Calculated properties

compound	space group	system	method	remark	substitution energy [eV]
tetragonal Mg$_{12}$PtIn$_{3}$	P4/mmm, #123	Sn incorporated on the In sublattice (site 2 of 2), substitution level 1/6	AM05	doubtful: it includes the strain energy of another functional's geometry	-0.2
TiCu6GeSe8	I-4m2	I substituting for Se (next to 3 Cu and 1 Ti), 1 in 16	HSE06 hybrid DFT	doubtful: it includes the strain energy of another functional's geometry	-0.4